1. Cl occupying Co sites at the coincidence-lattice interface of B20-structured CoSi(001) against N-terminated TiN(111), solute on an Co site 1.0 Å from the interface, one per 1.15 nm², 6:15 cell match, 0° rotation, TiN strain 1.5% and -2.4%: r2SCAN (remark: not checked against measurements; an idealized interface, with no sites tried inside the TiN; may not be fully relaxed; the host has moments that may be an artifact; the interface was relaxed in a higher electronic state; the solute relaxes over 1 Å off that site) segregation energy E_seg (zero: solute substituting in bulk CoSi, negative: bound) -4.50 eV
2. gas-phase dissociative electron attachment e⁻ + Si(nPr)(OMe) → Si(OMe)⁻ + nPr: r²SCAN-D4//ωB97X-D3(BJ) (remark: not checked against measurements) thermochemical threshold Eth(0 K) 2.07 eV
3. monoclinic HfO2, O vacancy next to a substitutional C impurity at the O site, charge -2, on the O site with 4 Hf at 2.14 to 2.25 Å, atom: C with 4 Hf at 2.08 to 2.15 Å and 1 O at 2.63 Å, part of the defect: PBEsol ΔSCF on r²SCAN geometries (remark: such values missed their lab check) C 1s BE shift referenced to the C_i defect with charge +4 -11.58 eV
4. Au (Fm-3m), Os_Au at the ISF on the (111) plane: PBEsol on r²SCAN geometries (remark: not checked against measurements; this method finds another magnetic state) segregation energy at the site closest to the fault plane (negative = bound) 0.132 eV, segregation energy at the lowest-energy site near the fault (negative = bound) 0.007 eV